Calculated properties

| Crystal | Space group | Functional | Formation energy from the elements [eV atom⁻¹] |
|---|---|---|---|
| Tl<sub>2</sub>PbIn<sub>2</sub>I<sub>6</sub> | C2/m | r2SCAN+rVV10 | -0.6 |
| Ag3TeSe | R-3m | r2SCAN+rVV10 | 0.1 |
| Cu<sub>3</sub>As<sub>4</sub>O<sub>6</sub>F<sub>6</sub> | I23 | r2SCAN+U | -1.6 |
| CsSmSiS<sub>4</sub> | P2<sub>1</sub>2<sub>1</sub>2<sub>1</sub> | r2SCAN+rVV10 | -1.7 |
| Sc<sub>8</sub>TiGa<sub>2</sub> | C2/m | DFT (r2SCAN) | -0.2 |
| Pd3ScS4 | Pm-3n | DFT (r2SCAN) | -0.9 |
| PtAgAu<sub>2</sub> | Cmmm | DFT (r2SCAN) | 0.0 |
| Ag<sub>2</sub>Au | Cm | DFT (r2SCAN) | 0.0 |
| CuZn<sub>3</sub>Ga | Cmcm | DFT (r2SCAN) | 0.0 |
| CaEu2AsBr3 | P4/mmm, no. 123 | r2SCAN+rVV10 | -2.0 |
| Y<sub>2</sub>Ru<sub>5</sub>AlSi<sub>2</sub> | P4/mbm | DFT (r2SCAN) | -0.7 |
| LaCuAu | P-6m2 | DFT (r2SCAN) | -0.6 |